First-principles data

When surface-bound Ni(PF3)4 on silicon-terminated NiSi2(111) is calculated with detailed balance with unit sticking on optB88-vdW//rev-vdW-DF2 (remark: the same calculation in rev-vdW-DF2 missed its lab check on binding energies), the common logarithm of the desorption rate coefficient k_des in s⁻¹ at 200 °C is 10.4, the common logarithm of the desorption rate coefficient k_des in s⁻¹ at 300 °C is 11.5 and the common logarithm of the desorption rate coefficient k_des in s⁻¹ at 400 °C is 12.2.

We ran detailed balance with unit sticking on rev-vdW-DF2 on SiCl3F adsorbed on Ni/Si-terminated NiSi(010) (axes b < a < c) (remark: this method missed its lab check on binding energies) and found that its common logarithm of the desorption rate coefficient k_des in s⁻¹ at 200 °C is 12.7, its common logarithm of the desorption rate coefficient k_des in s⁻¹ at 300 °C is 13.2 and its common logarithm of the desorption rate coefficient k_des in s⁻¹ at 400 °C is 13.5.